Calculated properties

low-density amorphous InGaZnO4 (4.75 g/cm³), O atom (bonded to 1 In, 1 Ga and 1 Zn; 2.79 Å from the defect) at an O vacancy holding one H (charge +1; as H on metal; the missing O was bonded to 2 In and 1 Ga; nearest metals Ga at 1.8 Å, In at 2.3 Å, In at 2.7 Å, Zn at 3.2 Å and In at 3.5 Å) / HSE06 on r²SCAN geometries (remark: such values missed their lab check; a learned potential made the glass) / nuclear quadrupole coupling constant C_Q of ¹⁷O 5.79 MHz
anatase (TiO2), vanadium atom occupying a Ti lattice site, in its lowest form at each charge / hybrid DFT (HSE06) (remark: an unsure charge correction; the supercell may bias an open shell's anisotropy; not checked against measurements) / ΔE^f (q = -1, E_F = E_v, hydrostatic, ΔV/V_0 = +1.5%) -29 meV / change in defect formation energy at +2% biaxial strain in the (001) plane for charge state -1, with the Fermi level at the VBM -183 meV / strain-induced shift in formation energy for the lowest-energy defect orientation, uniaxial stress along [100], +1% strain, q = -1, E_F = E_VBM -55 meV
trigonal Ni2Al3 (space group P-3m1), Ni antisite on the Al site (Ni_{Al}), the 2d Al site / r²SCAN + dilute-defect thermodynamics (remark: not checked against measurements) / effective E_f of the defect in stoichiometric material at low T 2.57 eV
rearranged form of amorphous SiO2 with F, one impact of a neutral 25 eV Ar atom, incident along the normal, aimed at a point 0.1 Å from the middle of the widest gap between the top atoms, on a line that passes 1.84 Å from F 0.5 Å below the top and 1.56 Å from O 1.2 Å below the top, slab at 0 K, depths below the host's highest atom, negative above it / r²SCAN molecular dynamics (remark: the total energy wasn't well conserved; one trajectory, not a mean; a learned potential made the glass) / potential energy change ΔV at 1.2 fs along the trajectory -0.02 eV / potential energy change ΔV at 7.1 fs along the trajectory 0.08 eV / potential energy change ΔV at 13 fs along the trajectory 0.81 eV / potential energy change ΔV at 19.2 fs along the trajectory 3.17 eV / potential energy change ΔV at 25.8 fs along the trajectory 4.80 eV / potential energy change ΔV at 32.8 fs along the trajectory 3.22 eV
Hf(NMe2)4 adsorbed on bare β-Si3N4(0001), coverage 0.67 per nm², intact / r²SCAN+rVV10 (remark: partly dissociated, with a bond stretched by over 18%; the surface is metastable, as it has a lower form) / shortest bond from adsorbate Hf to surface N 2.33 Å / shortest bond from adsorbate N to surface Si 1.79 Å / largest change in d(Hf–N) from the free to the adsorbed molecule 0.446 Å / largest change in d(C–N) from the free to the adsorbed molecule 0.048 Å / largest change in d(C–H) from the free to the adsorbed molecule -0.021 Å
amorphous In-Ga-O with In:Ga = 1:5, O atom (bonded to 1 In and 2 Ga at 1.86 to 2.10 Å), defect-free, quenched sample 1 / DFT (r2SCAN) (remark: such values missed their lab check; a learned potential made the glass) / nuclear quadrupole coupling constant C_Q of ¹⁷O 6.64 MHz / EFG asymmetry parameter η 0.35
a-InGaZnO (In:Ga:Zn = 2:1:2), O atom (bonded to 1 In, 1 Ga and 2 Zn at 1.84 to 2.33 Å), defect-free, quenched sample 4 / LAK on r²SCAN geometries (remark: such values missed their lab check; a learned potential made the glass) / nuclear quadrupole coupling constant C_Q of ¹⁷O -3.69 MHz
H-covered Si(001)-2×1, with its top layer of Ge, reaction H* + H* → H2(g) (recombinative desorption) with one atom from each of two neighbouring top atoms that aren't dimerised (GeH-H and GeH-H), 2.36 nm² cell / transition-state theory on HSE06-D3(BJ)//r²SCAN+rVV10 (remark: r2SCAN+rVV10 missed its lab check on barriers; a lower path may exist) / log10(k/s⁻¹) at 400 °C -2.0 / log10(k/s⁻¹) at 600 °C 1.7 / log10(k/s⁻¹) at 800 °C 4.1 / log10(k/s⁻¹) at 1000 °C 5.7
the C11b MoSi2(110) / 4 atomic planes of bcc Mo(110) / C11b MoSi2(110) junction, listed from the bottom up, matched at 4:10:4 surface cells, strained by up to 0.9%, each crystal's close-packed rows turned from the last one's by 4° then 4° / DFT (r2SCAN) (remark: an idealized interface) / interlayer spacing (between the Mo and the upper MoSi2) 2.31 Å / shortest Mo–Si distance across the interface between Mo and the upper MoSi2 2.59 Å / shortest Mo-Mo distance (between the Mo and the upper MoSi2) 2.73 Å
aqueous cleavage of the Ga-O bond of Ga(OH)2(H2O)-OZn(OH)(H2O)2 (a cluster model of an oxide of In, Ga, Zn or Sn, such as IGZO or ITO) by HF2⁻, 3 further explicit waters, etchant at 1 mol/L, a path on which the metal first binds the new group / ωB97M-V/SMD//B3LYP-D4 (remark: this method missed its lab check; includes the metal's uptake of water; the metal may hold too few waters; forms with a further bridge, which can be much lower, were left out) / Gibbs free energy of the reactant complex relative to the separated reactants at 25 °C -20.1 kJ/mol / free energy of the Ga–F bond-forming transition state TS1 relative to the isolated reactants at 25 °C -4.1 kJ/mol / ΔG of the intermediate vs. separated reactants (bond intact, new ligand other than H2O on the metal, 25 °C) -13.6 kJ/mol / G_rel(TS2) at 25 °C (Ga–O bond rupture, isolated reactants = 0) 5.0 kJ/mol / ΔG_PC relative to isolated reactants (T = 25 °C) -7.8 kJ/mol
monoclinic (P21/c) HfO2 with Be on 9.38% of the cation sites and compensating vacancies on 4.69% of the O sites, stress-free, one quasi-random Hf29Be3O61 cell / r²SCAN+rVV10 (remark: not checked against measurements; the polar phase is strongly distorted; a more distorted form of the stress-free polar phase is lower) / energy relative to the polar orthorhombic Pca2_1 phase -55.8 meV per formula unit
SbCl3 + Cl channel of gas-phase SbCl4 dissociation / B2GP-PLYP-D3(BJ)//ωB97X-D3(BJ) (remark: not checked against measurements) / bond dissociation energy at 0 K 0.86 eV
free-standing (001) slab of polar orthorhombic (Pca21) HfO2 with 6 cation layers, polar axis c, with 1 × (O replaced by NH) on each face per 26 Å² cell, faces named by its polarization as cut / r²SCAN+rVV10 (remark: not checked against measurements; the film left that phase as it relaxed, and what it became depends on the search) / mean bond distance to the cations for 2-coordinate NH on the negatively polarised face 2.11 Å / average QTAIM charge of NH with 2 cation neighbors at the surface with negative polarization charge -1.17 e / mean bond distance from O to its 2 nearest-neighbor cations at the surface the polarization points away from 2.01 Å / average partial charge (Bader) of O with cation coordination number 2 at the negative polar surface -1.28 e / mean bond distance from O to its 3 nearest-neighbor cations at the surface the polarization points away from 2.05 Å / average partial charge (Bader) of O with cation coordination number 3 at the negative polar surface -1.28 e
polar orthorhombic (Pca21) HfO2 with Ga on 18.8% of the cation sites and compensating vacancies on 4.69% of the O sites, stress-free, one quasi-random Hf26Ga6O61 cell / r²SCAN+rVV10 / theoretical density 9.584 g/cc / effective infrared-active mode frequency 297 cm^-1
HCl-adsorbed AlN(10-10) (surface density 6.5 HCl nm⁻², no preadsorbed species), removal of one surface atom as AlCl3(g), 0.93 nm² cell / HSE06//r²SCAN+rVV10 (remark: not checked against measurements; an upper bound) / energy of removal at the most favourable site found, using surface ligands where any are needed 5.60 eV
oxidation of the Ge–H bond in the germanium cluster model GeH(GeH3)2-H by ClO⁻ in water, 3 further explicit waters, etchant at 1 mol/L, one-step oxidation / ωB97M-V/C-PCM//B3LYP-D4 (remark: this method missed its lab check; B3LYP-D4 and ωB97M-V disagree, so the saddle may be misplaced; ωB97M-V's barriers for Ge and SiGe are far above those from measured etch rates) / overall free-energy barrier ΔG‡ (25 °C, largest climb from the reactants or any earlier minimum) 136.4 kJ/mol / decadic logarithm of the Eyring–Polanyi rate per bond in s⁻¹ at 25 °C with etchant at 1 mol dm⁻³ -11.1
initially clean Ir(111) after adsorption of 11.8 H atoms per nm², removal of one surface atom as IrH(g), 0.76 nm² cell / rev-vdW-DF2//r²SCAN+rVV10 (remark: not checked against measurements; an upper bound) / energy of removal at the most favourable site found, using surface ligands where any are needed 7.70 eV
PtAl (space group P213), free-standing 1.5 nm diameter [110] nanowire, 84 atoms per repeat, as Al42Pt42 / RPBE on rescaled r²SCAN geometries (remark: this method missed its lab check on elements' work functions) / work function Φ 4.45 eV
TiSi2 (space group Fddd), W migration by the vacancy mechanism, on Ti's site, paired with a vacancy of Ti, axes a < b < c / DFT (r2SCAN) / QTAIM charge of W in the ground-state configuration 0.12 e / magnetic moment of W in the lowest-energy state 0.0 Bohr magnetons / defect relaxation volume in the ground state -6.1 Å³ / shortest W–Si interatomic distance in the most stable configuration 2.53 Å / shortest W–Ti interatomic distance in the most stable configuration 3.17 Å
amorphous Ga-Zn-O with Ga:Zn = 5:1, O atom (neighbours Zn at 1.94 Å (which has 4 O), Ga at 1.96 Å (5 O), Ga at 2.06 Å (4 O), Zn at 2.16 Å (4 O); 3.0 Å from the defect) at an O vacancy holding two H (charge +1; as one H on metal and a hydroxyl; the missing O was bonded to 3 Ga; nearest metals Ga at 1.8 Å, Ga at 1.9 Å, Ga at 2.3 Å, Zn at 2.8 Å and Ga at 3.0 Å) / HSE06 on r²SCAN geometries (remark: not checked against measurements; a learned potential made the glass; this form is never the stable one in HSE06) / isotropic hyperfine interaction constant of the ¹⁷O nucleus -86.0 MHz / smallest-magnitude principal value of the ¹⁷O hyperfine tensor -72.0 MHz / intermediate-magnitude principal value of the ¹⁷O hyperfine tensor -73.0 MHz / principal ¹⁷O hyperfine coupling constant of largest magnitude -113 MHz
SiO2 on the (001) surface of Si0.5Ge0.5 constrained in plane to the silicon lattice, Si atom (bonded to 2 Si at 2.40 to 2.41 Å and 1 Ge at 2.42 Å; 0.0 Å from the defect's centre; 0.5 Å into the Si0.5Ge0.5 from the interface) at a Si dangling bond (backed by two Si and one Ge) (charge -1; 0.5 Å into the Si0.5Ge0.5 from the interface) in a stack / PBEsol ΔSCF on HSE06 geometries (remark: atoms' shifts narrowly missed their lab check; one small model of the interface; the alloy is an ordered stand-in; the frozen core made Si's shifts 12% too large in test molecules) / ΔE_B(Si 2p) relative to the same atom in the defect-free system -1.19 eV / initial-state Si 2p binding energy shift relative to the same atom in the defect-free structure -0.98 eV / Si 2p chemical shift due to final-state effects, relative to the same atom in the defect-free system -0.21 eV
CFCl2 + H channel of gas-phase CHFCl2 dissociation / PBE0-D3(BJ)//ωB97X-D3(BJ) (remark: not checked against measurements) / bond dissociation energy at 0 K 3.93 eV
wurtzite Al0.75Sc0.25N co-doped with Zn (8.33% of cation sites) and Ti (8.33% of cation sites), stress-free, one quasi-random Al28Sc12Ti4Zn4N48 cell / DFT (r2SCAN) (remark: the same calculation in r2SCAN+rVV10 missed its lab check) / k_t² 16.1 %
self-diffusion within the plane of the (10-12)[1-210] symmetric tilt grain boundary of Ru (hcp) / DFT-PBEsol (remark: the same calculation in r2SCAN missed its lab check) / sum of migration energy along [1-210] and any defect formation energy 3.85 eV / sum of migration energy along [10-1-1] and any defect formation energy 4.38 eV
gaseous Ru(C2Me2)(CO)3, name: (2-butyne)tricarbonylruthenium / ωB97M-V//ωB97X-D3(BJ) / C 2p contribution to the hole orbital after ionisation without geometry relaxation 38 % / Ru 4d contribution to the hole orbital after ionisation without geometry relaxation 38 % / O 2p contribution to the hole orbital after ionisation without geometry relaxation 9 % / C 2s contribution to the hole orbital after ionisation without geometry relaxation 9 % / rms radius of the orbital vacated by ionization without geometry relaxation 1.9 Å
ZrO2 (space group P42/nmc), interstitial Fe / DD-RSH-CAM (remark: a lower state may be missing; less sure for a partly filled d or f shell; this method missed its lab check) / (+1/0) CTL above the VBM 6.37 eV / (+1/0) CTL below the CBM 0.29 eV
cubic Al (space group Fm-3m), Pt_Al at the ISF on the (111) plane / r²SCAN (VASP) / relaxation volume far from the fault -4.5 Å³
gas-phase dissociation Ti(NEtMe)4⁺ → Ti(NEtMe)3⁺ (rearranged) + NEtMe / ωB97M-V//ωB97X-D3(BJ) (remark: not checked against measurements) / dissociation energy (T = 0 K) 1.98 eV
gas-phase dissociation TiEtCl2⁻ (rearranged) → TiCl2 + C2H5⁻ / ωB97M-V//ωB97X-D3(BJ) (remark: not checked against measurements) / dissociation energy (T = 0 K) 4.07 eV
clean Si(001)-(2×1) with one Sb atom in the nearest equivalent top-layer site not bonded to the reaction site, reaction PH3(g) → PH2* + H* (dissociative adsorption) at the two atoms of one dimer (bare Si and bare Si), 2.36 nm² cell / RPBE//r²SCAN+rVV10 (remark: r2SCAN+rVV10 missed its lab check on barriers; the adsorbed state is at another site) / activation energy with respect to the adsorbed reactant 0.69 eV
reaction of [Cd(H2O)7]²⁺ with C3H4N2 in water to give [Cd(C3H4N2)(H2O)5]²⁺ and 2 H2O, ligand, in any protonation state: imidazole / r²SCAN-D4/SMD//B3LYP-D4 with 12 explicit outer waters (remark: the same calculation in ωB97M-V/SMD missed its lab check; the method's mean absolute error on like measurements is 1.9 log units) / log K for binding at 25 °C 4.8
reaction Rh(acac)(CO)2(g) + 3 O2(g) → Rh(s) + 3 CO2(g) + 4 CO(g) + 7/2 H2(g), acac: acetylacetonate / ωB97M-V with measured sublimation enthalpies (remark: this method missed its lab check) / Δ_rH(298 K) -10.05 eV